Computed values

A Ga atom (neighbours O at 1.86, 1.89, 1.89 and 1.93 Å; H at 1.82 Å; nearest metal Zn at 2.87 Å; 1.82 Å from the defect) at an O vacancy with two H 3.6 and 3.9 Å away (charge +2; as one H on metal and a hydroxyl; the missing O was bonded to 1 In and 3 Zn; the metals nearest to the vacant site are Zn at 1.7 Å, Zn at 2.2 Å, Zn at 2.2 Å, In at 2.5 Å and Zn at 3.0 Å) in amorphous multicomponent oxide with In, Ga and Zn cations in a mole ratio of 2:1:3 was studied in HSE06 on r2SCAN geometries (remark: such values missed their lab check; a learned potential made the glass), where its quadrupole coupling C_Q of ⁷¹Ga equals -10.1 MHz and its field-gradient asymmetry η equals 0.53. A Zn atom (bonded to 4 O; to 5 O without the defect; 2.43 Å from the defect) at an O vacancy holding two H (charge 0; as two H on metals; the missing O was bonded to 2 In and 2 Zn; nearest metals In at 2.1 Å, Zn at 2.2 Å, Zn at 2.4 Å, In at 2.8 Å and Zn at 3.0 Å) in amorphous indium zinc oxide with an atomic In:Zn ratio of 1:2 was studied in HSE06 on r2SCAN geometries (remark: such values missed their lab check; a learned potential made the glass; includes a lasting rearrangement of the glass), where its quadrupole coupling C_Q of ⁶⁷Zn equals 33.2 MHz. Within DFT-r2SCAN, the Sc_Hf-N_O complex in hafnium zirconate [Pc] (an ordered alloy, in its lowest form at each charge) (remark: its two charges lie on unlike sites or axes; not checked against measurements) is found to have a transition level above valence band (+1/0) of 1.31 eV, a pressure coefficient of the transition level's height above the valence band (+1/0) of -2 meV/GPa and a pressure coefficient of the transition level's depth below the conduction band (+1/0) of 15 meV/GPa. Within harmonic transition-state theory on RPBE//rev-vdW-DF2, the reaction Ru(C2H5)Cp(CO)2* + O* → Ru(CH3CH)Cp(CO)2* + OH* on Ru(0001) precovered with 5.0 O per nm² (1.59 nm² cell) (remark: may be too fast, as any rise to the separated fragments isn't counted) is found to have a log10 of the forward rate constant in s⁻¹ (200 °C, per site at unit coverages) of 0.5 and a log10 of the forward rate constant in s⁻¹ (300 °C, per site at unit coverages) of 2.6.